Computed values

We ran r2SCAN on the (10-12) surface of MgSb4Se7 (space group P-3m1) and found that its E_surf is 0.3 J/m2. When the (0001) surface plane of Ti3C2P (space group P6_3/mmc, no. 194) is calculated with r2SCAN, the E_surf is 1.9 J/m2. We ran r2SCAN on the (012) surface of FeCoSi (space group Pnma) and found that its E_surf is 1.9 J/m2. When the (310) surface plane of Al5RuMn4 (space group P4/m, no. 83) is calculated with r2SCAN, the E_surf is 1.8 J/m2. When the (10-14) surface of NaMg4P3 (space group R-3m) is calculated with r2SCAN+rVV10, the E_surf is 0.7 J/m2. We ran r2SCAN on the (101) surface of CaCu10Zn2 (space group Fmmm) and found that its E_surf is 1.4 J/m2. We ran r2SCAN on the (221) surface plane of Cu3AsS4 (space group P-43m, no. 215) and found that its E_surf is 0.3 J/m2. We ran r2SCAN on the (210) surface plane of B20 CoSi (space group P2_13, no. 198) (no spin) and found that its E_surf is 2.3 J/m2. When the (20-3) surface plane of Cu5Ni2La5 (space group C2/m, no. 12) (no spin) is calculated with r2SCAN, the E_surf is 0.9 J/m2. When the (100) surface plane of Mg4Te3Se (space group P-43m, no. 215) is calculated with r2SCAN+rVV10, the E_surf is 0.7 J/m2. When the (01-15) surface of Mg2AlCr3S8 (space group R-3m) is calculated with r2SCAN (remark: may be polar), the E_surf is 0.9 J/m2. We ran r2SCAN on the (211) surface plane of In2MgS4 (space group Fd-3m, no. 227) and found that its E_surf is 0.6 J/m2. We ran r2SCAN+rVV10 on the (001) surface plane of BiZnCs (space group P4/nmm, no. 129) and found that its E_surf is 0.1 J/m2. When Al2O3 (R-3c) is measured, the mean surface energy is 1 J/m² (from equilibrium with liquid nickel, sessile drop). When the (11-23) surface of alpha-Al2O3 (space group R-3c) is calculated with r2SCAN, the E_surf is 2.2 J/m2. We ran PBEsol on the (210) surface of orthorhombic MgGeN2 (space group Pna21) and found that its E_surf is 1.9 J/m2. We ran r2SCAN on the (110) surface plane of Ag2P3 (space group C2/m, no. 12) and found that its E_surf is 0.7 J/m2. When the (112) surface plane of In2Hg2Sr (space group I4/mmm, no. 139) is calculated with r2SCAN, the E_surf is 0.5 J/m2. We ran r2SCAN on the (221) surface plane of B2 AuGd and found that its E_surf is 1.1 J/m2. We ran r2SCAN+rVV10 on the (20-25) surface plane of Ga7Au3Ho (space group R-3c, no. 167) and found that its E_surf is 1.3 J/m2. When the (112) surface plane of Pb2IClF2 (space group P4mm, no. 99) is calculated with r2SCAN+rVV10, the E_surf is 0.4 J/m2. When the (010) surface plane of BaO4 (space group C2/c, no. 15) is calculated with r2SCAN, the E_surf is 0.3 J/m2. When the (110) surface plane of Mo2NbO6 (space group P4_2/mnm, no. 136) is calculated with r2SCAN, the E_surf is 1.1 J/m2. When the (130) surface plane of Zr6ZnN4 (space group Cmcm, no. 63) is calculated with r2SCAN, the E_surf is 1.6 J/m2. When the (010) surface plane of Bi2Sr5Sb2 (space group Cmce, no. 64) is calculated with r2SCAN, the E_surf is 0.5 J/m2.